DFT (PBEsol) gives ZrFe₆Si₆ in P6/mmm, #191 (remark: not the ground state) a magnetic moment per atom of 0.57 μ_B/atom.
DFT (PBE) gives MgZn2S2Se in P3m1 a c13 of 35.83 GPa, a c33 of 109.7 GPa, a c44 of 21.71 GPa, a polycrystalline Poisson's ratio ν (Hill average) of 0.313, a longitudinal sound speed in the polycrystalline material of 5.053 km s⁻¹ and a polycrystalline transverse sound velocity of 2.636 km s⁻¹.
PET-OMat-S (machine-learned potential) predicts that K₂RuMoO₆ in P4/mmm, #123 (remark: without LO-TO splitting) has a top zone-centre optical mode of 682 1/cm.
WC gives LiWO2 in R-3m a DOS near EF (about ±0.2 eV) of 0.213 states/eV per atom and an average vF of 7.503 10⁵ m/s.
PBE+D3(BJ) gives LiBiO₃ in R3̄c, #167 (remark: without LO-TO splitting) a top zone-centre optical mode of 594 1/cm.
optB88-vdW predicts that SnPtS₄ in C2/m, #12 (under an applied pressure of 1 GPa) has an atomic volume of 21.0 Å^3/atom.
DFT-LDA gives ZnCd₃O₄ in P4̄3m, #215 (biaxial ε∥ = -1%, (111) plane) an atomic volume of 14.4 Å^3/atom.
rev-vdW-DF2 predicts that CdI2-type FeI₂ has a magnetic moment per atom of 1.33 μ_B/atom.
In the lab, LiHS (phase not stated) shows a formation enthalpy of -60.1 kcal/mol (298 K). DFT (r2SCAN) predicts that LiHS in Ama2, #40 has a heat of formation of -0.89 eV per atom.
MACE-MPA-0 (machine-learned potential) predicts that Hf₆AlSiC₄ in P6̄m2, #187 has a heat of formation of -0.87 eV per atom.
DFT (r2SCAN) gives Mo₃Ru₆Co in P3m1, #156 (biaxial ε∥ = -2.25%, (0001) plane) a magnetic moment per atom of 0.18 μ_B/atom.
DFT-LDA gives BaSrZr₂O₆ in Fm3̄m, #225 a calculated lowest direct band-gap energy E_dir of 3.170 eV.